* Ir2CuAgAl4 [#21]: TPSS (remark: doubtful: it includes the strain energy of another functional's geometry) E_f -0.6 eV atom⁻¹
* ReIr5 [#65]: DFT-LDA E_f -0.1 eV atom⁻¹
* ordered Ga0.25Al0.75As [#164]: HSE E_f -0.2 eV atom⁻¹
* MgZnAl [#216]: AM05 E_f 0.1 eV atom⁻¹
* Ca3AlO [Pm-3m]: TM E_f -1.3 eV atom⁻¹
* BeCd3S2Se2 [#160]: r2SCAN+rVV10 E_f -0.6 eV atom⁻¹
* Zr2PdAg3In2 [P-4m2]: LAK (remark: doubtful: it includes the strain energy of another functional's geometry) E_f -0.2 eV atom⁻¹
* Rb3In2I5 [#12]: r²SCAN E_f -1.4 eV atom⁻¹
* Cd3In2GaSb3S3 [#8]: MACE-MPA-0 (machine-learned potential) E_f -0.4 eV atom⁻¹
* Mg2ZnO3 [#12]: vdW-DF-cx (remark: doubtful: it includes the strain energy of another functional's geometry) E_f -2.5 eV atom⁻¹
* Pt3Ir3GeSi2 [#189]: GGA-PBEsol E_f -0.3 eV atom⁻¹
* Y2Sc2O [P4/mmm]: GGA-PBEsol E_f -1.2 eV atom⁻¹
* Mg4InNbO8 [#216]: DFT-LDA (remark: doubtful: it includes the strain energy of another functional's geometry) E_f -2.8 eV atom⁻¹
* K2TeBr4I2 [#139]: GGA-PBEsol E_f -1.1 eV atom⁻¹
* MgCdO2 [Pmmn]: MS-B86bl (remark: doubtful: it includes the strain energy of another functional's geometry) E_f -1.7 eV atom⁻¹
* TaTiGeSi3 [#5]: r2SCAN-L (remark: doubtful: it includes the strain energy of another functional's geometry) E_f -0.3 eV atom⁻¹
* NaAlSnTe2Se2 [#5]: MS1 E_f -0.6 eV atom⁻¹
* Sc2MnNiAu8 [#139]: GGA-PBEsol E_f -0.4 eV atom⁻¹
* In3Ga3PAs5 [#25]: PET-OMAD-S (machine-learned potential) E_f -0.2 eV atom⁻¹
* TiMoCo2 [Cmmm]: HSE (remark: doubtful: it includes the strain energy of another functional's geometry) E_f 0.3 eV atom⁻¹
* Ti3N4 [#166]: r²SCAN E_f -1.5 eV atom⁻¹
* SrTaNO2 [P4mm]: DFT-LDA (remark: doubtful: it includes the strain energy of another functional's geometry) E_f -2.8 eV atom⁻¹
* PbHg2ZnS4 [#160]: vdW-DF-cx (remark: doubtful: it includes the strain energy of another functional's geometry) E_f -0.4 eV atom⁻¹
* AuAlSe2 [#84]: DFT-LDA E_f -0.5 eV atom⁻¹
* Cs2ScAlTe4 [#5]: HSE E_f -1.2 eV atom⁻¹
* Ta2O5 [Pbam]: BEEF-vdW E_f -2.8 eV atom⁻¹; vs experimental value: Ta2O5 (phase not stated): formation enthalpy -488.8 kcal/mol (298 K, combustion calorimetry)
* chalcopyrite MgGeSb2: r²SCAN E_f -0.1 eV atom⁻¹
* CaGa2Si2 [#194]: GGA-PBEsol E_f -0.2 eV atom⁻¹
* ordered Sn0.5Si2.5N4 [#6]: DFT-LDA (remark: doubtful: it includes the strain energy of another functional's geometry) E_f -1.1 eV atom⁻¹
* Mg2CdHgTe4 [I-4]: HSE E_f -0.7 eV atom⁻¹
* In2Al5P3As4 [#160]: GGA-PBEsol E_f -0.4 eV atom⁻¹
* LuH2I [#166]: optPBE-vdW E_f -1.0 eV atom⁻¹